According to r2SCAN, the CsSc2ZrSbTe3 (0001) surface (R3m, No. 160) has a surface formation energy of 0.36 J/m². At the r2SCAN level, the scandium uranium sulfide ScUS<sub>3</sub> (Cmcm, #63) shows a formation energy of -2.10 eV/atom. According to HSE06, Li2ZnF4 (P4122) has a theoretical VBM–CBM gap of 7.74 eV. According to HSE06, the platinum thorium oxide Pt<sub>2</sub>ThO<sub>6</sub> (P-31m, #162) has a theoretical VBM–CBM gap of 3.49 eV. According to r2SCAN, the lanthanum rhodium oxide LaRh<sub>3</sub>O<sub>6</sub> (C2/m, #12) has a formation energy of -1.62 eV/atom. According to HSE06+D3, PdSiO3 (Pmma) has a theoretical direct band gap of 3.50 eV, a theoretical fundamental gap including spin–orbit effects of 3.13 eV, a mass density of 5.12 g/cc and an energy relative to competing phases of 154 meV per atom. At the r2SCAN+rVV10 level, the lithium copper aluminum telluride LiCuAl<sub>2</sub>Te<sub>4</sub> (I-4, #82) shows a formation energy of -0.60 eV/atom. At the r2SCAN+rVV10 level, PrClF<sub>2</sub> (R-3m, #166) (remark: 4f moments left out) shows a magnetization M of 0.00 μB/atom.